Simulation summary

[r²SCAN+rVV10] uncovered (111) face of CoSi2 with a terminal silicon–cobalt–silicon trilayer, surface Si atom (bonded to 3 Co and 3 Si, and to Br of the adsorbate; 0.1 Å below the adsorbate-free surface's top heavy atom; one of 2 alike) beside reacted SiBr4 (split into Br2Si (on Co and Si) and 2 × Br (on Co and Si)), coverage 0.91 per nm² (remark: other products may be lower): d_min(Si–Co) = 2.21 Å, d_max(Si–Co) = 2.34 Å, Si-Si bond length (min) = 2.56 Å, max. Si-Si bond distance = 2.61 Å, surface–adsorbate Si–Br bond length = 2.35 Å